barium manganese arsenide(101) surface (space group I4/mmm), 11.2 Å thick film / PBE (remark: not the ground state) / average nearest-neighbor distance 2.570 Å / slab thickness between the outermost nuclei 10.22 Å / closest atom–atom distance 2.348 Å